Calculations on CdAu2F8 (space group C2/m) with rVV10 (remark: doubtful) yield a directionally averaged hole effective mass (harmonic mean) of 3.134 m_0.
With r²SCAN+D3(BJ)-ATM, we obtain for LiIn2NbO6 (space group R3) a directionally averaged hole effective mass (harmonic mean) of 2.172 m_0.
With PBEsol, we obtain for BaGa2Te4 (space group P4/nbm) (remark: doubtful: the gap is so narrow that the bands may be inverted) a directionally averaged hole effective mass (harmonic mean) of 0.263 m_0.
With r²SCAN+D3(BJ)-ATM, we obtain for Mg2CdZnSe2S2 (space group Amm2) a directionally averaged hole effective mass (harmonic mean) of 0.491 m_0.
With PBEsol+D3(BJ), we obtain for Ga4SiGeSe2 (space group I-4) a directionally averaged hole effective mass (harmonic mean) of 0.132 m_0 and an enthalpy of mixing ΔH_mix from the I-42d end members Ga2SiSe and Ga2GeSe of 0.238 meV atom⁻¹.
Calculations on GaAlAsSb (space group P3m1) with r2SCAN yield a directionally averaged hole effective mass (harmonic mean) of 0.167 m_0.
With PBEsol, we obtain for InGaGe2O7 (space group Imma) (remark: doubtful) a directionally averaged hole effective mass (harmonic mean) of 1.673 m_0.
Calculations on NaLiPd3O4 (space group Imm2) with LDA yield a directionally averaged hole effective mass (harmonic mean) of 0.626 m_0.
With mBEEF, we obtain for FrLuTe2 (space group P63/mmc) a directionally averaged hole effective mass (harmonic mean) of 0.440 m_0.
With rev-vdW-DF2, we obtain for Tl2HfCl2Br4 (space group C2/m) (remark: doubtful) a directionally averaged hole effective mass (harmonic mean) of 1.499 m_0.
Calculations on CsIBr2 (space group R-3m) with MS1 yield a directionally averaged hole effective mass (harmonic mean) of 1.810 m_0.
With r2SCAN, we obtain for Cd3ZnSe4 (space group Cm) a directionally averaged hole effective mass (harmonic mean) of 0.299 m_0.